CsRbGeTeS2 (C2/m) was studied in r²SCAN, where its band gap Eg neglecting spin-orbit coupling (r2SCAN) equals 1.92 eV.